Calculated properties

Li2InAlTeSe3 [Pc] by r²SCAN+rVV10 -> cell volume per atom 26.0 A^3/atom
ScS2 [Immm] by r²SCAN -> cell volume per atom 19.4 A^3/atom